Compound & Space group & System & Theory & Remark & Result \\
\hline
an O vacancy near the interface of Al2O3 on GaN(0001) & - & 3.8 Å into the amorphous Al2O3 from interface 2, the N face, (000-1), of GaN against Al2O3, at a site bonded to 4 Al & DFT-HSE06 & one site in one model & total spin magnetization in charge state +2 0.00 Bohr magnetons; shortest distance between Al atoms on opposite sides of the vacancy, charge state +2 3.02 Å \\
amorphous Al2O3 with 7.2 F per nm² & - & surface O atom (bonded to 3 Al; 2.1 Å below the surface's top heavy atom; one of 7 alike) & r2SCAN ΔSCF on r2SCAN+rVV10 geometries & its lab check passed, but had no case like this; one small patch, and a learned potential made the glass; the surface is metastable, as it has a lower form & oxygen 1s ionisation energy referred to the vacuum level and calibrated against one measured line 537.58 eV; O 1s chemical shift referenced to the substrate's own O 1s line -0.14 eV; initial-state O 1s chemical shift referenced to the substrate signal -0.46 eV; ΔBE_final(O 1s) vs. substrate peak 0.32 eV \\
amorphous InGaZnO4 of low density (5.53 g/cm³) & - & O atom (bonded to 3 In and 1 Zn; 2.37 Å from the defect) at an O vacancy holding one H (charge +1; as H on metal; the missing O was bonded to 3 In and 1 Ga; nearest metals Ga at 1.9 Å, In at 2.3 Å, In at 2.4 Å, In at 2.5 Å and In at 3.0 Å) & DFT-r2SCAN & such values missed their lab check; a learned potential made the glass & C_Q (e²qQ/h) of ¹⁷O -1.65 MHz; asymmetry parameter η of the electric field gradient tensor 0.11 \\
Ru(0001) (clean surface) & - & surface Ru atom (bonded to H and 9 Ru; level with the adsorbate-free surface's top heavy atom; one of 6 alike) beside the adsorbed product of the step H2 → H* + H* (H2 dissociates at a bond to H), adsorbed at an areal density of 0.99/nm² & PBEsol ΔSCF on r2SCAN+rVV10 geometries & the product may have lower forms & binding energy E$_{b}$ of the ruthenium 3d5/2 level with respect to the Fermi energy after calibration to one experimental line 279.69 eV; Ru 3d5/2 chemical shift referenced to the substrate's own Ru 3d5/2 line -0.30 eV \\
gaseous AlMeI⁻ & - & singlet, anion of: iodo(methyl)aluminium & ωB97X-D3(BJ) & - & Hirshfeld charge of the aluminum atom -0.15 e; net Hirshfeld charge on the Me ligand -0.38 e; Hirshfeld charge of the iodine atom -0.47 e \\
reaction Ti(CH3NCH2)(N(CH3)2)2(Cp)* → Ti(N(CH3)2)2(Cp)* + CH3NCH2* on Si-terminated C49-TiSi2(021) (axes a < c < b) & - & - & RPBE//rev-vdW-DF2 & - & activation energy from the adsorbed reactant 1.25 eV \\
non-crystalline In–Ga–Zn oxide with [In]:[Ga]:[Zn] = 2:3:1 & - & Ga atom (bonded to 4 O; 3.40 Å from the defect) at interstitial H (charge +1; as a hydroxyl; nearest metals In at 2.7 Å, In at 2.8 Å, In at 2.9 Å, In at 2.9 Å and In at 3.0 Å) & DFT-r2SCAN & such values missed their lab check; a learned potential made the glass & ⁷¹Ga C_Q -16.4 MHz; asymmetry parameter η of the electric field gradient tensor 0.76 \\
diffusion of the interstitial H in bulk CsCl-type NiAl & - & - & RPBE & not checked against measurements & E$_{m}$ 0.50 eV \\
NiCl + SiH$_{3}$Cl abstraction channel of the gas-phase NiCl$_{2}$ + SiH$_{3}$ reaction & - & - & PBE0-D3(BJ)//ωB97X-D3(BJ) & the same calculation in ωB97M-V missed its lab check on transition metals' reaction enthalpies & enthalpy change from reactants to products at 298 K -87.0 kJ/mol \\
AbA-BcB-AbA-BaB-AcA-stacked 5-layer MoS$_{2}$ & - & stacking written from the bottom layer up, anion sites capitalized & r2SCAN+rVV10 & not checked against measurements & atom-averaged electrostatic potential of layer 5 minus that of layer 4 (counting from the bottom) -61.6 mV; net electron transfer from layer 4 to the overlying layer 5 1.78 ×10¹² cm⁻² \\
Si(111), with one F on each top Si atom & - & etch step (*Si)2SiF2 + HCl(g) → (*Si)SiClF2 + *SiH (HCl breaking the Si-Si back bond; once the site has reacted with 1 F2), 1.15 nm² cell & HSE06-D3(BJ)//r2SCAN+rVV10 & an adsorbed atom starts beneath the surface; its k-points omit Γ, so the gap may be too wide; other bonds change too & calculated thin-slab band gap including surface states with the products adsorbed 1.91 eV \\
SiH2CH3 adsorbed on Co(0001) & - & - & optB88-vdW//rev-vdW-DF2 & the same calculation in rev-vdW-DF2 missed its lab check & formation energy w.r.t. CH$_{4}$(g) + SiH$_{4}$(g) + H$_{2}$(g) -1.39 eV \\
restructured a-SiO$_{2}$ terminated by free OH after adsorption of 0.7 HF molecules per nm² & - & removal of one surface atom as H2O(g), 1.45 nm² slab cell & r2SCAN+rVV10 & not checked against measurements; a rebuilt layer, which a real surface needn't reach; an upper bound; one patch of a glass that a learned potential made & energy required for removal at the least strongly held site found, any ligands being taken from the surface 2.01 eV \\
RhZn$_{13}$ & C2/m, #12 & r2SCAN-relaxed structure, c < b < a & r2SCAN + SOC + Boltzmann transport with a constant mean free path & the same calculation in r2SCAN missed its lab check & 1/(e·abs(mean R$_{H}$)) at 295 K 6.14 ×10²² cm⁻³; μ$_{H}$(295 K) per nm of mean free path 0.651 cm²/Vs \\
bilayer of WSSe (Se-W-S from the bottom) on MoSSe (Se-Mo-S from the bottom) with its upper layer shifted 5/12 of the cell's long diagonal from AbA AcA stacking & - & sites lettered from the bottom, anions in capitals, strained to a common lattice, AbA BaB is at 1/3 & r2SCAN+rVV10 & not checked against measurements & relative stacking energy (AbA BaB set to zero) 9.96 meV per unit cell; interlayer gap Δz between the interfacial atomic planes 3.248 Å; electrostatic potential jump from the vacuum below to the vacuum above -1349.2 mV \\
Ga$_{2}$O$_{3}$ with an amorphous structure & - & O atom (bonded to 3 Ga; 3.02 Å from the defect) at an O vacancy holding one H (charge -1; as H on metal; the missing O was bonded to 3 Ga; nearest metals Ga at 1.6 Å, Ga at 1.6 Å, Ga at 2.1 Å, Ga at 3.3 Å and Ga at 3.4 Å) & HSE06 on r2SCAN geometries & such values missed their lab check; a learned potential made the glass; metals trap two of the electrons, and in HSE06 such forms are almost never as stable as charge +1 & C_Q (e²qQ/h) of ¹⁷O 6.50 MHz \\
isolated neutral Al–In atom pair & - & ΔE = E$_{pair}$ − ΣE_atom, lowest electronic state identified & scalar-relativistic ωB97M-V & not checked against measurements & pair interaction energy at an interatomic distance of 1.1 Å 68.78 eV; pair interaction energy at an interatomic distance of 1.2 Å 45.28 eV; pair interaction energy at an interatomic distance of 1.3 Å 30.47 eV; pair interaction energy at an interatomic distance of 1.4 Å 20.77 eV; pair interaction energy at an interatomic distance of 1.5 Å 14.19 eV; pair interaction energy at an interatomic distance of 1.6 Å 9.597 eV \\
isolated neutral N–O atom pair & - & collision: head-on, energy: CM frame, electronic state: lowest found & scalar-relativistic Hartree-Fock & not checked against measurements & closest-approach distance at 1 eV 0.935 Å; closest-approach distance at 3 eV 0.900 Å; closest-approach distance at 10 eV 0.823 Å; closest-approach distance at 30 eV 0.706 Å; closest-approach distance at 100 eV 0.554 Å; closest-approach distance at 300 eV 0.4032 Å \\
non-crystalline In–Ga–Zn oxide with [In]:[Ga]:[Zn] = 2:1:3 & - & nearest metal to an H on metal at an O vacancy holding one H (charge -1; with two electrons trapped on metals) & HSE06 on r2SCAN geometries & such values missed their lab check; a learned potential made the glass; some sites may ionize in a larger cell; some sites include a lasting rearrangement of the glass; most sites are probably less stable than at charge +1 & mean absolute ⁶⁷Zn quadrupolar coupling constant C_Q over 5 sites where that atom is Zn 28.2 MHz; 5-site minimum of the magnitude of C_Q = eQV_zz/h for Zn-67 where the atom in question is Zn 23.1 MHz; max abs(C_Q) of ⁶⁷Zn over 5 sites where the atom is Zn 39.6 MHz; standard deviation (1σ) of the magnitude of the ⁶⁷Zn quadrupolar coupling constant C_Q over 5 Zn sites 6.6 MHz \\
Ru(acac)2 adsorbed on Al-terminated RuAl(100) & - & acac: acetylacetonate & rev-vdW-DF2 & - & Bader charge on the adsorbate (net) -3.67 e; ΔΦ upon adsorption (1 adsorbate per 1.61 nm²) 0.15 eV; top harmonic vibrational frequency of the adsorbed species 3054 cm-1 \\
atomic O adsorbed on Ir(111) precovered with 1.2 (EtCp) per nm² & - & 1.61 nm² cell & rev-vdW-DF2 & this method missed its lab check on clean surfaces; the clean surface's cell may differ in width & change in adsorption energy relative to the clean surface (positive = weaker binding) 0.02 eV \\
rutile SnO$_{2}$ & - & $\mathrm{In_{Sn}}$–$\mathrm{V_{O}}$ center, energetically preferred configuration in each charge state & DFT-HSE06 & not checked against measurements & lowest of the three principal elastic dipole components, charge +1, Fermi level pinned to the VBM (positive = lattice dilation) -2.1 eV; median eigenvalue of P$_{ij}$ for q = +1 and E$_{F}$ = E$_{v}$ (positive = lattice expansion) 8.2 eV; largest principal elastic dipole component, q = +1, Fermi level referenced to and set at the VBM (positive sign for lattice dilation) 11.9 eV \\
scandium-doped Hf$_{0.5}$Zr$_{0.5}$O$_{2}$ in the polar Pca2_1 phase, Sc on 6.25% of cation sites with compensating V_O on 1.56% of O sites & - & (001) film, -3% biaxial strain, Hf$_{15}$Zr$_{15}$Sc$_{2}$O$_{63}$ SQS cell, single domain, axis 1 = long axis, axis 3 ∥ P (fluorite reference) & DFT-PBEsol & not checked against measurements & piezoelectric modulus e$_{31}$ -0.28 C/m²; piezoelectric modulus e$_{32}$ -1.69 C/m²; piezoelectric modulus e$_{15}$ 0.08 C/m²; piezoelectric modulus e$_{24}$ 0.93 C/m² \\
BH$_{3}$ + F → BH$_{2}$ + HF reaction with all species adsorbed on Mo(111) & - & - & harmonic transition-state theory on RPBE//rev-vdW-DF2 & - & log10 of the forward reaction rate per site in s⁻¹ at unit coverages and 200 °C -1.2; log10 of the forward reaction rate per site in s⁻¹ at unit coverages and 300 °C 1.3; log10 of the forward reaction rate per site in s⁻¹ at unit coverages and 400 °C 3.1; common logarithm of the rate constant of the back reaction in s⁻¹ per site, at 300 °C and unit coverages 11.8 \\
monoclinic ZrO$_{2}$ & P2$_{1}$/c, #14 & $\mathrm{F_{O}}$–$\mathrm{V_{O}}$ center, energetically preferred configuration in each charge state & DFT-HSE06 & not checked against measurements & relaxation volume (charge state -1, electron reservoir at the VBM) 1.2 Å^3; relaxation volume (charge state -1, electron reservoir at the CBM) 1.8 Å^3; ∂E^f/∂ε$_{biax}$, (001) plane, tensile ε > 0, q = -1, E$_{F}$ = VBM -112 meV/%; strain derivative of the defect formation energy under uniaxial tension along [100], charge state -1, Fermi level at the VBM -48 meV/% \\
a shorted capacitor of wurtzite Al0.67Sc0.33N (0001) between N-ended NbN(111) electrodes & - & 8 cation planes thick, ordered alloy with zigzag chains of the rarer cation, rock-salt NbN strained to fit the film, abrupt single-domain model, planes counted from the interface that the polarization points away from & r2SCAN+rVV10 & not checked against measurements; the electrode is strained by up to 5.0%; an electrode reconstructed & N(E$_{F}$) in cation plane 1 0.0036 per eV per cation; N(E$_{F}$) in cation plane 2 0.00027 per eV per cation; N(E$_{F}$) in cation plane 3 2.8e-05 per eV per cation; N(E$_{F}$) in cation plane 4 6.3e-06 per eV per cation; N(E$_{F}$) in cation plane 5 2.3e-05 per eV per cation; N(E$_{F}$) in cation plane 6 0.00015 per eV per cation \\
single V atom on a freestanding 1L graphene sheet with no defects & - & relaxed adsorption geometry & r2SCAN+rVV10 & this method missed its lab check & atom–sheet distance, measured from the sheet's mid-plane 1.93 Å \\
2H-AlN & - & Bi on Al's site & r2SCAN with HSE06 band edges & - & highest stable charge q 2 e; minimum stable charge q$_{min}$ -2 e \\
perovskite polymorph of SrHfO$_{3}$ & - & (111) epitaxial film at a biaxial misfit strain of -2%, P21/c phase, pseudocubic axes chosen so that a ≤ b ≤ c & DFT (LDA) & not checked against measurements & cell parameter a 3.995 Å; lattice constant b 4.014 Å; unit cell parameter c 4.014 Å; volume per formula unit 64.30 Å^3; average bond angle at anions shared by neighboring octahedra 154.6 °; maximum lattice angle deviation from 90° 1.6 ° \\
interstitial hydrogen near the interface between amorphous HfO$_{2}$ and the underlying amorphous SiO$_{2}$ & - & amorphous SiO$_{2}$ layer, 0.7 Å away from interface 2, bonded to 1 oxygen when the charge is +1 and to 1 hafnium when it is -1 & DFT-HSE06 & one site in one model; a metastable level; the H stays a proton, with its electrons on the stack's own atoms; its depth differs with its charge; this method missed its lab check & E(0/-1) − E$_{V}$, with E$_{V}$ of amorphous SiO$_{2}$ 2.80 eV; (0/-1) charge transition level below the CBM of amorphous SiO$_{2}$ 4.67 eV \\
amorphous In-Ga-Zn oxide (In:Ga:Zn = 1:2:1) & - & In atom (bonded to 6 O at 2.11 to 2.35 Å), defect-free, quenched sample 1 & DFT-r2SCAN & such values missed their lab check, which had only other elements; a learned potential made the glass & ¹¹⁵In quadrupolar coupling constant C_Q 207 MHz; asymmetry parameter η of the electric field gradient tensor 0.39 \\
gas-phase dissociation SiCpMe3 → SiMe3 + Cp & - & - & B2GP-PLYP-D3(BJ)//ωB97X-D3(BJ) & not checked against measurements & energy required to break the bond at T = 0 K 3.26 eV \\